Task: estimate the GGA-PBEsol result for a Hf substitutional on La (site 3 of 5) in La12In3Ga [#123] (1/24 substitution).
Answer: energy of substitution 0.9 eV

Q: What does PET-MAD-S 1.6 (machine-learned potential) give for a Ge substitutional on Ga in MgIr4Zn2Ga [#123] (1/4 substitution)?
A: The energy of substitution is 0.1 eV.

Q: What does r²SCAN give for a Ba substitutional on K (8-fold site) in K2P3 [#70] (1/16 substitution)?
A: The energy of substitution is -0.5 eV.

Q: What does r2SCAN+SOC give for a Sn substitutional on Pd (11-fold site) in Pd2Ge [#157] (1/18 substitution) (remark: doubtful: it includes the strain energy of another functional's geometry)?
A: The energy of substitution is 1.7 eV.

Task: estimate the HSE result for Mn substituting for Si in FeSi2 [P4/mmm] (1 in 16).
Answer: energy of substitution 0.3 eV

Q: What does r2SCAN+SOC give for an Ag substitutional on Cd (site 2 of 2) in Cd3Hg2Se5 [#8] (1/9 substitution) (remark: doubtful: it includes the strain energy of another functional's geometry)?
A: The energy of substitution is 1.8 eV.

Task: estimate the GGA-PBEsol result for a Ni substitutional on Fe in Nb2FeB2 [#127] (1/6 substitution).
Answer: energy of substitution 0.1 eV

Task: estimate the rev-vdW-DF2 result for a Ge substitutional on In (site 1 of 2) in Pd3InAs [#1] (1/6 substitution) (remark: doubtful: it includes the strain energy of another functional's geometry).
Answer: energy of substitution 0.3 eV

Q: What does MS2 give for a P substitutional on As (next to 3 Al and 1 In) in In2Al4As3Sb3 [#1] (1/6 substitution) (remark: doubtful: it includes the strain energy of another functional's geometry)?
A: The energy of substitution is 0.0 eV.

Q: What does HSE give for a Ba substitutional on Rb in RbCuO2 [#15] (1/8 substitution) (remark: doubtful: it includes the strain energy of another functional's geometry)?
A: The energy of substitution is -2.7 eV.

Task: estimate the GGA-PBEsol result for Nb substituting for Sc in ScZrRh2 [P4/mmm] (1 in 8).
Answer: energy of substitution 1.7 eV

Q: What does MACE-MPA-0 (machine-learned potential) give for Sn substituting for Nb in CrTa2NbC4 [R3m] (1 in 4)?
A: The energy of substitution is 5.1 eV.

Task: estimate the r²SCAN result for a Se substitutional on Te (6-fold site) in K2Te3 [#62] (1/24 substitution).
Answer: energy of substitution 0.1 eV

Task: estimate the SevenNet-0 (machine-learned potential) result for a Pb substitutional on Ag (12-fold site) in YAg8Al4 [#12] (1/16 substitution).
Answer: energy of substitution 1.0 eV

Q: What does r2SCAN+D3(BJ) give for a Mo substitutional on Sb (site 1 of 3) in SbTe [#164] (1/18 substitution) (remark: doubtful)?
A: The energy of substitution is 0.5 eV.

Q: What does GGA-PBEsol give for a Fe substitutional on In in rock-salt InN (1/16 substitution)?
A: The energy of substitution is 1.4 eV.